First-principles data

According to HSE06@PBE, a free-standing 2D crystal of InS (indium sulfide) has an ionization energy of 6.9 eV.
At the GGA-PBEsol level, a free-standing 2D crystal of VCrCl$_6$ (vanadium chromium chloride) (ε$_{yy}$ = +1%, other strain components zero, y in-plane and ⊥ shortest lattice vector) (remark: doubtful: a control may not isolate what it is meant to, or may not be quite as described) shows an ionization energy of 5.8 eV.
At the DFT-LDA level, a sheet of CaSnO2 shows an ionization energy of 4.1 eV.
At the r²SCAN level, a free-standing 2D crystal of Bi$_2$Te$_3$ (bismuth telluride) (biaxial strain ε$_∥$ = +2.25%) shows an ionization energy of 5.8 eV.
According to HSEsol, a free-standing 2D crystal of WMo$_3$O$_{12}$ (tungsten molybdenum oxide) (uniaxial strain of +0.5% in the sheet plane, transverse to the shortest primitive vector) (remark: doubtful) has an ionization energy of 9.1 eV.
At the PW91 level, a free-standing 2D crystal of W$_3$MoO$_8$ (tungsten molybdenum oxide) shows an ionization energy of 6.5 eV.
According to GGA-PBEsol, a free-standing 2D crystal of AsSbSe$_2$Te (remark: doubtful) has an ionization energy of 5.2 eV.
At the HSE level, a sheet of Sb2SeTe2 (remark: doubtful) shows an ionization energy of 5.9 eV.